Calculated properties

At the LAK on r2SCAN geometries level, a Zn atom (bonded to 4 O; 3.97 Å from the defect) at interstitial H (charge -1; as H on metal; nearest metals Ga at 1.7 Å, Zn at 1.7 Å, Ga at 2.6 Å, Zn at 2.9 Å and Zn at 3.3 Å) in Ga-Zn-O in the amorphous phase (Ga:Zn at. ratio 1:2) (remark: such values missed their lab check; a learned potential made the glass; usually not the lowest form at this charge) shows a quadrupole coupling C_Q of ⁶⁷Zn of 19.5 MHz.

According to r²SCAN, a Zn atom (neighbours O at 1.90, 1.95, 1.96 and 2.05 Å; nearest metal Ga at 2.79 Å; 2.31 Å from the defect) at an O vacancy (charge +2; the missing O was bonded to 1 In, 2 Ga and 1 Zn; nearest metals In at 2.1 Å, Zn at 2.3 Å, Ga at 2.4 Å, Ga at 2.4 Å and In at 2.8 Å) in amorphous indium gallium zinc oxide with an atomic ratio of In:Ga:Zn = 1:3:2 (remark: such values missed their lab check; a learned potential made the glass) has a quadrupole coupling C_Q of ⁶⁷Zn of 28.1 MHz and a field-gradient asymmetry η of 0.50.

At the r²SCAN level, a Zn atom (bonded to 4 O; 3.77 Å from the defect) at an O vacancy (charge 0; the missing O was bonded to 1 Ga and 3 Zn; nearest metals Zn at 1.5 Å, Ga at 1.6 Å, Zn at 2.0 Å, Zn at 2.7 Å and Zn at 3.5 Å) in amorphous indium gallium zinc oxide with an atomic ratio of In:Ga:Zn = 1:3:6 (remark: such values missed their lab check; a learned potential made the glass) shows a quadrupole coupling C_Q of ⁶⁷Zn of 24.7 MHz and a field-gradient asymmetry η of 0.09.

According to LAK on r2SCAN geometries, a Zn atom (bonded to 4 O; 3.63 Å from the defect) at interstitial H (charge -1; as H on metal; nearest metals Ga at 1.7 Å, Zn at 1.7 Å, Ga at 2.5 Å, In at 3.5 Å and In at 3.6 Å) in amorphous indium gallium zinc oxide with an atomic ratio of In:Ga:Zn = 2:3:1 (remark: such values missed their lab check; a learned potential made the glass; usually not the lowest form at this charge; includes a lasting rearrangement of the glass) has a quadrupole coupling C_Q of ⁶⁷Zn of -21.2 MHz.

According to LAK on r2SCAN geometries, a Zn atom (bonded to 4 O; 3.67 Å from the defect) at an O vacancy (charge +2; the missing O was bonded to 1 In, 1 Ga and 2 Zn; nearest metals Ga at 2.1 Å, Zn at 2.4 Å, In at 2.6 Å, Zn at 2.8 Å and In at 3.1 Å) in amorphous indium gallium zinc oxide with an atomic ratio of In:Ga:Zn = 2:1:2 (remark: such values missed their lab check; a learned potential made the glass; includes a lasting rearrangement of the glass) has a quadrupole coupling C_Q of ⁶⁷Zn of 24.2 MHz.

According to r²SCAN, a Zn atom (bonded to 4 O at 1.87 to 2.11 Å) in amorphous In-Ga-Zn oxide (In:Ga:Zn = 1:1:4) (defect-free, quenched sample 5) (remark: such values missed their lab check; a learned potential made the glass) has a quadrupole coupling C_Q of ⁶⁷Zn of -29.3 MHz and a field-gradient asymmetry η of 0.30.

According to LAK on r2SCAN geometries, a Zn atom (bonded to 4 O; 3.33 Å from the defect) at interstitial H (charge -1; as a hydroxyl; nearest metals Zn at 2.5 Å, In at 2.5 Å, Zn at 2.6 Å, In at 2.7 Å and Zn at 2.7 Å) in In-Zn-O in the amorphous phase (In:Zn at. ratio 1:3) (remark: such values missed their lab check; a learned potential made the glass; it may ionize in a larger cell; metals trap two of the electrons, and in HSE06 such forms are almost never as stable as charge +1) has a quadrupole coupling C_Q of ⁶⁷Zn of 20.4 MHz.

According to r²SCAN, a Zn atom (bonded to 5 O; 3.88 Å from the defect) at an O vacancy with one H 2.6 Å away (charge -1; as H on metal; the missing O was bonded to 2 In and 2 Zn; the metals nearest to the vacant site are In at 1.6 Å, In at 1.9 Å, Zn at 2.6 Å, Zn at 2.7 Å and Zn at 2.9 Å) in amorphous indium gallium zinc oxide with an atomic ratio of In:Ga:Zn = 5:1:6 (remark: such values missed their lab check; a learned potential made the glass; it may ionize in a larger cell; metals trap two of the electrons, and in HSE06 such forms are almost never as stable as charge +1) has a quadrupole coupling C_Q of ⁶⁷Zn of -13.7 MHz and a field-gradient asymmetry η of 0.68.